At the r2SCAN+rVV10 level, hexagonal BiSbNi₂ (P6̄m2) (remark: doubtful: it includes the strain energy of another functional's geometry) shows a formation energy referenced to the P63/mmc phases of BiNi and SbNi of 9.609 meV per atom.